{"formula": "monoclinic HfO₂", "case": "Ca on the Hf site, net spin 1 μB at charge -1 and 0 μB at charge -2", "xc": "HISS", "remark": "one charge is never the lowest (negative U); such values missed their lab check", "effective vibrational energy ħΩ of the charge -1 state along the -1/-2 configuration coordinate [meV]": 30, "relaxation energy in charge state -2, from the equilibrium geometry of charge state -1 [eV]": 1.48, "HR factor, q = -2, starting at the q = -1 geometry": 40, "effective vibrational energy ħΩ of the charge -2 state along the -1/-2 configuration coordinate [meV]": 33, "emission linewidth at 0 K for electron capture by the -1 charge state [eV]": 0.57}